DFT results

- Mg-for-Cu substitution at the Σ5 (310)[001] STGB of θ-CuAl₂, solute concentration at the boundary of 1 atom/0.91 nm²: DFT-r2SCAN (remark: not checked against measurements) ΔE_seg for the lowest-energy segregation site, bulk CuAl₂ substitutional reference (negative = attractive) -0.26 eV